DFT results

orthorhombic CaZrO3 (Pnma) by DFT (PBE) => density 4.53 g/cm³, energy above competing phases -21 meV/atom, cohesive energy 6.79 eV/atom; vs expt.: density 4.621 g/cm³ (perovskite type, X-ray cell volume)
Mn2KO4 (#12) by DFT (PBE) => density 3.78 g/cm³, energy above competing phases 19 meV/atom, cohesive energy 4.76 eV/atom, states at Fermi level 0.50 per eV per atom
TaTiP (#189) by r2SCAN meta-GGA => density 9.68 g/cm³, cohesive energy 6.25 eV/atom, states at Fermi level 0.897 per eV per atom
Bi3Sn4Pd2 (#166) by r2SCAN meta-GGA => density 9.04 g/cm³, energy above competing phases 66 meV/atom, cohesive energy 3.28 eV/atom, states at Fermi level 0.47 per eV per atom
Co4ScSi2 (#136), spin polarisation off by r2SCAN meta-GGA => density 6.58 g/cm³, cohesive energy 5.04 eV/atom, states at Fermi level 0.62 per eV per atom
YCuAl2 (Cm) by r2SCAN meta-GGA => density 4.79 g/cm³, cohesive energy 4.30 eV/atom, states at Fermi level 0.44 per eV per atom
Si (#6) by DFT (PBE) => density 2.32 g/cm³, energy above competing phases 93 meV/atom, cohesive energy 4.46 eV/atom, states at Fermi level 0.12 per eV per atom; vs expt.: Si (amorphous): density 2.3 g/cm³ (298 K); Si (diamond, Fd-3m): cohesive energy 4.66 eV per atom (0 K)
GaInS2 (#31) by r2SCAN meta-GGA => density 4.47 g/cm³, energy above competing phases 54 meV/atom, cohesive energy 3.47 eV/atom
CsCoF4 (Pmma) by r²SCAN+U => density 4.57 g/cm³, energy above competing phases -39 meV/atom
half-Heusler RuTaSb by rev-vdW-DF2 => density 11.48 g/cm³, energy above competing phases -53 meV/atom
SnAuBaGe2 (#107) by r2SCAN meta-GGA => density 8.01 g/cm³, energy above competing phases 35 meV/atom, cohesive energy 3.78 eV/atom, states at Fermi level 0.24 per eV per atom
W2HfO6 (#136) by r2SCAN meta-GGA => density 10.19 g/cm³, energy above competing phases 171 meV/atom, cohesive energy 6.87 eV/atom, states at Fermi level 0.25 per eV per atom
Mg2Sb2O5 (#15) by DFT (PBE) => density 3.63 g/cm³, cohesive energy 4.56 eV/atom
Tl2AgVSe4 (Fddd) by r²SCAN+rVV10 => density 6.68 g/cm³, energy above competing phases -4 meV/atom, cohesive energy 3.51 eV/atom
Ge3N4 (#156) by r2SCAN meta-GGA => density 5.87 g/cm³, cohesive energy 4.13 eV/atom; vs expt.: Ge3N4 (phase not stated): density 5.24 g/cm³ (298 K)
6R-PbI2 by r²SCAN+rVV10 => density 5.99 g/cm³, cohesive energy 2.73 eV/atom; vs expt.: PbI2 (P-3m1): cohesive energy 2.02 eV per atom (heats of formation); PbI2 (hexagonal, P-3m1): density 6160 kg/m³ (298 K)
PCl4 (P1) by r²SCAN+D4 => density 1.95 g/cm³
Al6TaTi (#123) by DFT (PBE) => density 5.09 g/cm³, energy above competing phases -4 meV/atom, cohesive energy 4.61 eV/atom, states at Fermi level 0.27 per eV per atom
Ho2B3F15 (#194) by HSE06 hybrid DFT => density 2.62 g/cm³, energy above competing phases 71 meV/atom
AlCuNa2P2 (#72) by r2SCAN meta-GGA => density 3.08 g/cm³, cohesive energy 3.33 eV/atom
Be3Sr4Si3F2 (#160) by r2SCAN meta-GGA => density 3.41 g/cm³, energy above competing phases 51 meV/atom, cohesive energy 4.14 eV/atom, states at Fermi level 0.17 per eV per atom
Cs2RuH6Te (Imm2) by r2SCAN meta-GGA => density 4.18 g/cm³, energy above competing phases 76 meV/atom, cohesive energy 2.69 eV/atom
ZrYO2N (#164) by r2SCAN meta-GGA => density 5.88 g/cm³, energy above competing phases 115 meV/atom, cohesive energy 7.10 eV/atom
V2FeSi2 (P4/mbm) by r2SCAN meta-GGA => density 5.60 g/cm³, cohesive energy 5.09 eV/atom, states at Fermi level 0.51 per eV per atom
Bi2Sn2TeCl5 (R-3m) by r²SCAN+rVV10 => density 5.21 g/cm³, cohesive energy 2.99 eV/atom, states at Fermi level 0.011 per eV per atom
Co2NiMg2O5 (#2) by r²SCAN+U => density 5.36 g/cm³, energy above competing phases 10 meV/atom
Ga2CuLi (#225) by r2SCAN meta-GGA => density 6.37 g/cm³, cohesive energy 2.98 eV/atom, states at Fermi level 0.234 per eV per atom
CoHgF5 (#15) by r²SCAN+U => density 5.95 g/cm³, energy above competing phases 14 meV/atom
V2OBr2 (#139) by r²SCAN+U => density 4.31 g/cm³, energy above competing phases 189 meV/atom
Tl4RbBr5 (#166) by r²SCAN+rVV10 => density 6.91 g/cm³, energy above competing phases 1 meV/atom, cohesive energy 2.92 eV/atom
ThCl2F2 (#13) by r²SCAN+rVV10 => density 5.68 g/cm³, energy above competing phases 10 meV/atom, cohesive energy 5.66 eV/atom
tetragonal BaCN2 by r²SCAN+rVV10 => density 4.59 g/cm³, energy above competing phases -432 meV/atom, cohesive energy 5.87 eV/atom; vs expt.: BaCN2 (orthorhombic, Pn21a or Pnma): density 3.11 g/cm³ (single crystal, X-ray density, X-ray diffraction)